Calculated properties

orthorhombic BaYAgTe3 (Cmcm); r2SCAN+rVV10; u_rms(Y) along a at 298 K: 0.101 Å; square root of the b-axis mean-square displacement of Y at 298 K: 0.110 Å; r.m.s. amplitude of thermal vibration of Y along the c-axis at T = 298 K: 0.104 Å; u_rms(Te) along a at 298 K: 0.104 Å; square root of the b-axis mean-square displacement of Te at 298 K: 0.108 Å; r.m.s. amplitude of thermal vibration of Te along the c-axis at T = 298 K: 0.107 Å
tetragonal ZnGaAlTe4 (I-4); r2SCAN+rVV10; r.m.s. amplitude of thermal vibration of Zn along the c-axis at T = 298 K: 0.126 Å; rms thermal displacement of Zn atoms normal to the c axis at 298 K: 0.121 Å; r.m.s. amplitude of thermal vibration of Ga along the c-axis at T = 298 K: 0.112 Å; rms thermal displacement of Ga atoms normal to the c axis at 298 K: 0.109 Å; r.m.s. amplitude of thermal vibration of Al along the c-axis at T = 298 K: 0.105 Å; rms thermal displacement of Al atoms normal to the c axis at 298 K: 0.116 Å
triclinic calcium fluorovanadate (Ca5V3O12F) (P-1); r²SCAN; u_rms(Ca) along a at 298 K: 0.085 Å; square root of the b-axis mean-square displacement of Ca at 298 K: 0.100 Å; r.m.s. amplitude of thermal vibration of Ca along the c-axis at T = 298 K: 0.096 Å; u_rms(V) along a at 298 K: 0.077 Å; square root of the b-axis mean-square displacement of V at 298 K: 0.078 Å; r.m.s. amplitude of thermal vibration of V along the c-axis at T = 298 K: 0.076 Å
orthorhombic MgPt3O6 (Cmmm); r²SCAN; u_rms(Mg) along a at 298 K: 0.110 Å; square root of the b-axis mean-square displacement of Mg at 298 K: 0.083 Å; r.m.s. amplitude of thermal vibration of Mg along the c-axis at T = 298 K: 0.072 Å; u_rms(Pt) along a at 298 K: 0.048 Å; square root of the b-axis mean-square displacement of Pt at 298 K: 0.050 Å; r.m.s. amplitude of thermal vibration of Pt along the c-axis at T = 298 K: 0.052 Å